Computed values

r2SCAN gives Sm2AlGe3 [Pnma] a resistivity times mean free path along worst axis of 57.7 ×10⁻¹⁶ Ω m². r2SCAN gives Ga1 Ni2 Y5 [I4/mcm] a resistivity times mean free path along worst axis of 25.4 ×10⁻¹⁶ Ω m² and a spin polarisation of current of -10 %. r2SCAN gives La1 Pd2 Zn5 [Immm] a resistivity times mean free path along worst axis of 19.1 ×10⁻¹⁶ Ω m². r2SCAN gives Hf2ZrIr2In3 [Amm2] a resistivity times mean free path along worst axis of 53.6 ×10⁻¹⁶ Ω m².